{"formula": "a shorted capacitor of polar (Pca21) ZrO2 (001) between Mo(110) electrodes", "case": "8 cation planes thick, bcc Mo strained to fit the film, abrupt single-domain model, polarization counted from cubic fluorite, with 1/2 H added for each outermost cation at its top interface, polarized toward the top interface, at the interface that the polarization points toward", "xc": "r²SCAN+rVV10", "remark": "not checked against measurements; the film reconstructed here", "areal density of Zr(film)–Mo(electrode) contacts [per nm²]": 27.5, "shortest contact distance between film Zr and electrode Mo atoms [Å]": 2.78, "mean separation of film Zr and electrode Mo atoms in contact across the interface [Å]": 3.28}